## FeNi5Pt6 (No. 71)
r²SCAN results
electronic density of states N(E_F) with SO coupling: 0.92 per eV per atom
cohesive energy including spin-orbit coupling: 5.04 eV per atom

## BaPd2In (No. 194)
r²SCAN results
interband part of Im ε(ω) at a photon energy of 0.5 eV: 55
interband part of Im ε(ω) at a photon energy of 0.75 eV: 26
interband part of Im ε(ω) at a photon energy of 1 eV: 13
interband part of Im ε(ω) at a photon energy of 1.25 eV: 7.2
interband part of Im ε(ω) at a photon energy of 1.5 eV: 5.7
interband part of Im ε(ω) at a photon energy of 2 eV: 7.0

## Ag2Zn8Al (No. 12)
r²SCAN results
spectral width of the indefinite-permittivity range: 0.00 eV
mean ε2 over 800–2500 nm (interband only, no Drude term): 74

## DyMnGe (No. 62)
r²SCAN results
interband part of Im ε(ω) at a photon energy of 0.5 eV: 35
interband part of Im ε(ω) at a photon energy of 0.75 eV: 26
interband part of Im ε(ω) at a photon energy of 1 eV: 21
interband part of Im ε(ω) at a photon energy of 1.25 eV: 23
interband part of Im ε(ω) at a photon energy of 1.5 eV: 21
interband part of Im ε(ω) at a photon energy of 2 eV: 14

## CuFeCl5 (No. 2)
r2SCAN+U+rVV10 results
cell volume per atom: 24 Å^3/atom

## C5H3BrN2S (P21/c)
r2SCAN+rVV10 results
⟨q_Bader⟩(C): 0.32 e
⟨q_Bader⟩(H): 0.26 e
⟨q_Bader⟩(N): -1.31 e
⟨q_Bader⟩(S): 0.29 e
⟨q_Bader⟩(Br): -0.03 e

## YRhGe2 (No. 71)
r²SCAN results
⟨q_Bader⟩(Y): 1.73 e
⟨q_Bader⟩(Rh): -1.06 e
⟨q_Bader⟩(Ge): -0.33 e

## Ba3La3YTe8 (No. 166)
r2SCAN+rVV10 results
R(450 nm): 29 %
R(550 nm): 19 %
R(633 nm): 16 %
R(650 nm): 15 %

## RbCuInBr6 (P1)
r2SCAN+U+rVV10 results
abs(C_Q) for Cu: 75.2 MHz
maximum copper nuclear quadrupole resonance (NQR) frequency: 39.2 MHz
electric field gradient (EFG) V_zz at indium nuclei: 5.48 ×10²¹ V/m²
In-site field-gradient asymmetry parameter: 0.90
abs(C_Q) for In: 102 MHz
maximum indium nuclear quadrupole resonance (NQR) frequency: 15.9 MHz

## Ca3BiTe4 (I4/mmm)
r2SCAN+rVV10 results
CIE L*: 46
a*: 19
CIELAB yellow-blue coordinate b*: -17
CIE 1976 a,b chroma: 25

## C4H14F2N2O10P2U2 (P-1)
r2SCAN+rVV10 results
Pugh ratio (K/G): 1.73
longitudinal sound velocity v_L: 3.32 km/s
v_t: 1.90 km/s
average speed of sound: 2.11 km/s
Θ_D: 290 K
minimum lattice thermal conductivity: 0.85 W/m-K

## MgHfZr6 (No. 123)
r²SCAN results
worst-axis ρ_0λ: 22.1 ×10⁻¹⁶ Ω m²